First-principles data

formula; symmetry; theory; result; experiment
Ca3InP3; Pnma; r2SCAN; heat of formation -1.16 eV per atom; -
CoPd; P4/mmm; r2SCAN; "maximum atomic magnetic moment μ_max 2.17 Bohr magnetons; saturation magnetic polarisation Js 1.06 T; magnitude of the spin polarization at the Fermi level 64 %; E(lowest non-FM order) − E(FM) 72 meV per magnetic atom"; "CoPd (phase not stated): saturation moment per atom = 1.16 μB; CoPd (phase not stated): ordered moment = 2 μB (for Co, neutron diffraction)"